DFT results

DD-PBE0 on HSE06 geometries predicts that the N-vacancy pair (N_O–V_La) in hexagonal lanthanum sesquioxide (charge +1, spin 1/2, on the O site with 4 La at a mean 2.39 Å, about C1 symmetry, nucleus: La with 7 O at 2.35 to 2.68 Å and 1 N at 3.24 Å, 3.24 Å from the atom with the most spin) (remark: the isotropic part lacks core polarization) has an isotropic ¹³⁹La hyperfine coupling a of -1.57 MHz and an axial ¹³⁹La hyperfine coupling b (A∥ = a + 2b) of 1.15 MHz.